{"formula": "gas-phase reaction Sr(hfac)2 → Sr(hfac) + hfac", "case": "hfac: hexafluoroacetylacetonato", "xc": "PBE0-D3(BJ)", "Sr-O distance to the leaving ligand in the reactant [Å]": 2.392, "total Wiberg-Mayer bond order to the leaving ligand": 0.26, "Bader charge on the leaving ligand in the reactant [e]": -0.87, "electronic dissociation energy to unrelaxed fragments [kJ/mol]": 563}
{"formula": "the gas-phase reaction Sr(OAc)2 → Sr(OAc) + OAc", "xc": "PBE0-D3(BJ)", "Sr-O distance to the leaving ligand in the reactant [Å]": 2.422, "total Wiberg-Mayer bond order to the leaving ligand": 0.27, "Bader charge on the leaving ligand in the reactant [e]": -0.85, "electronic dissociation energy to unrelaxed fragments [kJ/mol]": 536}
{"formula": "gas-phase reaction Sr(OMe)2 → Sr(OMe) + OMe", "xc": "PBE0-D3(BJ)", "Sr-O distance to the leaving ligand in the reactant [Å]": 2.150, "total Wiberg-Mayer bond order to the leaving ligand": 0.32, "relaxed force constant of the bond that breaks [N/m]": 198, "Bader charge on the leaving ligand in the reactant [e]": -0.82, "electronic dissociation energy to unrelaxed fragments [kJ/mol]": 371}